DFT results

[r2SCAN+U] Ni₅W₂O₁₂ in #148: net spin moment = 0.0 μB per atom